Computed values

* the gas-phase oxidative addition NbHCp2 + SiH2Cl2 → NbH2(SiHCl2)Cp2: ωB97X-D3(BJ) ΔS_rxn at 298 K and 1 bar -201.0 J/(mol K), ΔZPE of reaction 12.1 kJ mol⁻¹
* α-GeSe in Pnma, Pd on Ge's site: r2SCAN+rVV10 with HSE06 band edges (remark: a charge may not be stable) zero-phonon line (ZPL) for hole capture at q = -2 0.72 eV
* amorphous In-Zn-O with In:Zn = 2:1, O atom (of a hydroxyl; neighbours In at 2.25 Å (which has 5 O), In at 2.29 Å (6 O), In at 2.32 Å (6 O); H at 0.971 Å; 0.97 Å from the defect) at interstitial H (charge +1; as a hydroxyl; nearest metals Zn at 2.4 Å, In at 2.6 Å, Zn at 2.8 Å, In at 2.9 Å and In at 2.9 Å), 1 eV broadening, energy scale calibrated to ZnO's measured peak: r2SCAN with a full core hole (remark: not checked against measurements; a learned potential made the glass) oxygen K-edge photoabsorption cross section at peak 1 of 3 1.21 Mb, X-ray absorption cross-section σ at the 2nd of 3 O K-edge peaks 1.04 Mb, photoabsorption cross-section σ at the 3rd of 3 O K-edge peaks 0.52 Mb
* aqueous cleavage of the Si-O bond of Si(OH)3-OH by acetic acid, 3 further explicit waters, etchant at 1 mol/L, associative path: ωB97M-V/C-PCM//B3LYP-D4 (remark: this method missed its lab check; rough, as its top isn't a saddle) Gibbs energy of activation at 25 °C taken as the largest increase from the reactants or any preceding minimum 76.5 kJ mol⁻¹, log10 of the Eyring rate constant per bond (s⁻¹) at 25 °C and 1 M etchant -0.6
* CoAl (cobalt monoaluminide) in Pm3̄m, in tension along [100], other stresses relaxed: RPBE (remark: not checked against measurements; in r2SCAN an instability sets in before the peak) engineering tensile strain at peak stress 60 %
* polar orthorhombic (Pca21) HfO2 with Gd on 12.5% of the cation sites and F on 6.25% of the anion sites, stress-free, one quasi-random Hf28Gd4O60F4 cell: DFT-r2SCAN average low-frequency dielectric constant at constant strain 21.2, ε_aa(0) at fixed strain, a being the long axis 19.1, low-frequency dielectric constant along [010], clamped cell 22.3, static dielectric constant parallel to the polarization axis c at constant strain 22.3
* shorted FeCAP made of (111)-oriented Pca21 HfO₂ and Ru(0001) electrodes, 6 cation planes thick, hcp Ru strained to fit the film, abrupt single-domain model, polarization counted from cubic fluorite, with 1/2 O removed for each outermost cation at its top interface: r2SCAN+rVV10 (remark: not checked against measurements) interface-averaged electron Schottky barrier in the up-polarized state minus that in the down-polarized state -0.21 eV, energy of the up-polarized state relative to the down-polarized state -0.12 J/m², top-electrode bias that makes the up and down polarization states degenerate, to first order 0.19 V
* AlS/PtS₂ bilayer with AlS in the GaSe structure on top, antiparallel, AbC BaaB stacking, sites lettered from the bottom, anions in capitals, strained to a common lattice: rev-vdW-DF2 (remark: not checked against measurements) VBM energy with the top-side vacuum level set to zero -6.096 eV, conduction-band minimum (CBM) measured from the upper-surface vacuum level -4.627 eV
* gas-phase dissociative electron attachment e⁻ + NbF5(NMe3) → NbF4(NMe3)⁻ + F: ωB97M-V//ωB97X-D3(BJ) (remark: not checked against measurements) minimum energy thermochemically required for the reaction at 0 K 4.64 eV
* clean Al(111), ordered monolayer of the thiol C12H10S (R-SH → RS* + ½ H2, R = biphenyl-4-yl), 4.84 molecules per nm², 2 per cell: optB88-vdW on rev-vdW-DF2 geometries (remark: not checked against measurements; a thicker slab binds a little more weakly) per-molecule reaction energy ΔE_r (from the uncoated surface and gaseous reactant, ΔE_r < 0 favorable) -1.94 eV
* gas-phase reaction Ta(CH₃)₂(NH₂)Cl₂ + NH₃ → Ta(CH₃)(NH₂)₂Cl₂ + CH₄: r2SCAN-D4//ωB97X-D3(BJ) (remark: the same calculation in ωB97M-V missed its lab check on activation energies) ΔH‡ (298 K, singlet path, vs. separated reactants) 40.8 kJ mol⁻¹
* 2H-aluminium nitride, complex formed by substitutional carbon on the nitrogen site and an aluminum-site vacancy, net spin 0 μB at charge +2 and 1 μB at charge +1: r2SCAN + one-dimensional multiphonon theory with HSE06 coupling (remark: it has rearranged away from the named sites; the same atoms are lower as another defect; one charge is never the lowest (negative U); an unsure charge correction; such values missed their lab check badly, and real capture can be far faster) direct MPE hole capture cross section at 300 K (initial charge +1) 7.7e-21 cm²